Computed values

BaSr3O4 [Pm-3m], pressure: 8 GPa; r²SCAN (remark: without LO-TO splitting); top zone-centre optical mode 334 cm^-1